According to r2SCAN+D3(BJ), Cd replacing Ga in β-GaSe (1 out of 16) has a lattice constant a of 3.788 Å, a lattice constant c of 15.91 Å, a mean distance from the doped site to its 4 nearest neighbours of 2.582 Å and a change in volume per atom of 0.066 %.
According to r²SCAN, O replacing B (site 3 of 3) in ω-B2W (doped with 4.17% oxygen) has a lattice constant a of 3.012 Å, a lattice constant c of 14.14 Å, a mean distance from the doped site to its 3 nearest neighbours of 1.694 Å and a change in volume per atom of 1.574 %.
At the GGA-PBEsol level, Ga substituting for Ge in CaNiGeH [P4/nmm] (12.5% Ga) shows a lattice constant a of 3.939 Å, a lattice constant c of 7.600 Å, a mean distance from the doped site to its 4 nearest neighbours of 2.353 Å and a change in volume per atom of 0.095 %.
According to GGA-PBEsol, Al replacing Sn (4-fold site) in C2Ge3Si3Sn2 [Cm, #8] (1 out of 6) has a lattice constant a of 6.372 Å, a lattice constant b of 3.679 Å, a lattice constant c of 15.90 Å, a mean distance from the doped site to its nearest neighbour of 1.959 Å and a change in volume per atom of -2.416 %.
At the GGA-PBEsol level, niobium molybdenum nitride (NbMoN2) [P-6m2, #187] shows a lattice constant a of 2.930 Å, a lattice constant c of 5.441 Å, a density of 8.900 g/cm³, a mean distance to the nearest neighbour of 2.162 Å and a shortest distance between two atoms of 2.154 Å.
At the GGA-PBEsol level, cadmium indium tin oxide (Cd3In2SnO8) [P1, #1] shows a lattice constant a of 3.481 Å, a lattice constant b of 6.283 Å and a lattice constant c of 9.359 Å.
At the GGA-PBEsol level, WVO4 [Cmmm] (remark: not the ground state) shows a lattice constant a of 6.598 Å, a lattice constant b of 6.771 Å and a lattice constant c of 2.786 Å.
According to GGA-PBEsol, tungsten oxide (WO3) [Cmcm, #63] has a lattice constant a of 5.450 Å, a lattice constant b of 5.463 Å and a lattice constant c of 7.506 Å.
According to r²SCAN, WAl4 [P1] has a lattice constant a of 5.198 Å, a lattice constant b of 5.238 Å and a lattice constant c of 9.219 Å.
At the GGA-PBE level, 4H-SZn shows a lattice constant a of 3.845 Å and a lattice constant c of 12.58 Å. Experiment gives it a = 3.81, c = 12.45 Å (4H).
According to r²SCAN, Ge replacing B in BMgO3Rb [P6_3/mmc, #194] (1 out of 6) has a lattice constant a of 5.407 Å, a lattice constant c of 5.794 Å, a mean distance from the doped site to its 3 nearest neighbours of 1.779 Å and a change in volume per atom of 5.300 %.
At the rev-vdW-DF2 level, NiOS [R3m, #160] shows a lattice constant a of 3.071 Å, a density of 4.463 g/cm³, a mean distance to the nearest neighbour of 2.053 Å and a mean spacing of the layers of 4.864 Å.
According to r²SCAN, Se replacing P (site 3 of 3) in AsIn3P2 [Pmm2, #25] (1 out of 8) has a lattice constant a of 4.240 Å, a lattice constant b of 12.87 Å, a lattice constant c of 5.999 Å, a mean distance from the doped site to its 4 nearest neighbours of 2.740 Å and a change in volume per atom of 2.458 %.
According to GGA-PBE, As replacing P in GaInPSb [P3m1, #156] (biaxially strained by +2% in the ordered crystal's own (0001) plane, 1 out of 9) has a lattice constant a of 4.359 Å, a lattice constant c of 7.122 Å, a mean distance from the doped site to its 4 nearest neighbours of 2.670 Å and a change in volume per atom of 0.244 %.
According to GGA-PBE, Si substituting for N (next to 1 In, 2 Sc and 3 Y) in Y2ScInN4 [I-4m2] (1 in 16) has a lattice constant a of 4.879 Å, a lattice constant c of 9.571 Å, a mean distance from the doped site to its 6 nearest neighbours of 2.594 Å and a change in volume per atom of 4.760 %.
According to GGA-PBEsol, ordered Ge0.375Si0.625 [R3m, #160] has a lattice constant a of 3.911 Å and a lattice constant c of 38.25 Å.
According to GGA-PBEsol, ordered Hf0.5Ti0.5Si2 [F222, #22] has a lattice constant a of 4.888 Å, a lattice constant b of 8.361 Å, a lattice constant c of 8.709 Å, a density of 6.320 g/cm³, a mean distance to the nearest neighbour of 2.578 Å and a shortest distance between two atoms of 2.562 Å.
At the GGA-PBEsol level, RhB [P63/mmc] shows a lattice constant a of 3.366 Å and a lattice constant c of 4.094 Å. When it is measured, a = 3.309, c = 4.224 Å (hexagonal).
According to GGA-PBEsol, W replacing Mn in Mn-Fe-Al compound MnFe2Al [I4/mmm, #139] (1 out of 8) has a lattice constant a of 3.974 Å, a lattice constant c of 5.633 Å, a mean distance from the doped site to its 8 nearest neighbours of 2.459 Å and a change in volume per atom of 1.548 %.
According to GGA-PBE, lithium potassium silver fluoride (Li2KAgF4) [I-4, #82] has a lattice constant a of 5.540 Å and a lattice constant c of 7.392 Å.
According to GGA-PBEsol, Zn replacing Ga (site 1 of 4) in indium gallium phosphide (InGa2P3) [Cm, #8] (doped with 12.5% zinc) has a lattice constant a of 14.65 Å, a lattice constant b of 3.893 Å, a lattice constant c of 9.463 Å, a mean distance from the doped site to its 4 nearest neighbours of 2.353 Å and a change in volume per atom of -0.514 %.
According to r²SCAN, As replacing S in sodium bismuth sulfide (NaBiS2) [R-3m, #166] (1 out of 14) has a lattice constant a of 4.047 Å, a lattice constant c of 20.36 Å, a mean distance from the doped site to its 6 nearest neighbours of 2.931 Å and a change in volume per atom of 0.720 %.
At the r²SCAN level, ordered Cd0.6Hg0.4S [R3m, #160] shows a lattice constant a of 4.174 Å and a lattice constant c of 50.99 Å.
According to GGA-PBEsol, Sn replacing Ga in gallium aluminum oxide (GaAlO3) [R32, #155] (1 out of 8) has a lattice constant a of 4.953 Å, a lattice constant c of 13.30 Å, a mean distance from the doped site to its 6 nearest neighbours of 2.160 Å and a change in volume per atom of 2.975 %.